First-principles data

compound  system  method  remark  result
Pca2_1 ZrO2 (101) slab in vacuum (8 cation layers)  P along c, 2 F⁻ adsorbed on the P+ surface and 2 F substituting for O on the P− surface per 37 Å²  HSE06 on r2SCAN+rVV10 geometries  not checked against measurements; the k-mesh can miss a band edge  electron affinity (from the bulk band edge, polarization's positive face) 2.87 eV; electron affinity (from the bulk band edge, polarization's negative face) 0.99 eV
a free-standing (011) film of 8 cation layers cut from monoclinic (P21/c) HfO2  with 3 NH3 taken up on each face per 37 Å² cell  r2SCAN+rVV10  not checked against measurements; sensitive to the arrangement of H; the k-mesh can miss a band edge  electron affinity (from the bulk band edge, face with the higher vacuum level) -0.13 eV; electron affinity (from the bulk band edge, face with the lower vacuum level) -0.24 eV
a free-standing (-101) film of 8 cation layers cut from monoclinic (P21/c) Hf0.5Zr0.5O2  Hf and Zr in alternate planes, at -3% biaxial strain, bare  r2SCAN+rVV10  not checked against measurements; the k-mesh can miss a band edge  electron affinity (from the bulk band edge, mean of both faces) 2.64 eV